Simulation summary

Formula  Space group  Case  Functional  Result
SiGe  R3m  (0001) biaxial strain ε = +0.5% (a {111} plane of the underlying cubic structure)  PBEsol  cell parameter a 7.875 Å; c-axis lattice parameter 9.584 Å
Ga4Pt  Ccce  -  PBEsol  cell parameter a 5.472 Å; length of lattice vector b 11.55 Å; c-axis lattice parameter 5.545 Å; mass density 8.979 g/cm³; average nearest-neighbor distance 2.571 Å; shortest interatomic distance d_min 2.571 Å
α-WB  -  P(B) defect, 12.5% P-doped  PBE  cell parameter a 3.203 Å; c-axis lattice parameter 17.05 Å; ⟨d⟩ from the doped site to its 2 NNs 2.113 Å; change in cell volume per atom 4.123 %
In3P2As  P3m1  -  LDA  cell parameter a 4.172 Å; c-axis lattice parameter 10.22 Å; mass density 5.189 g/cm³; average nearest-neighbor distance 2.539 Å; shortest interatomic distance d_min 2.525 Å